Simulation summary

crystal & case & functional & remark & ⁷¹Ga quadrupolar coupling constant C_Q [MHz] \\
\hline
InGaZnO4 (amorphous, low density, 4.75 g/cm³) & Ga atom (bonded to 4 O; 3.86 Å from the defect) at an O vacancy (charge +2; the missing O was bonded to 2 In and 1 Zn; nearest metals Zn at 2.4 Å, Zn at 2.8 Å, In at 2.9 Å, Ga at 3.9 Å and Zn at 4.0 Å) & HSE06 on r²SCAN geometries & such values missed their lab check; a learned potential made the glass; includes a lasting rearrangement of the glass & 23.9 \\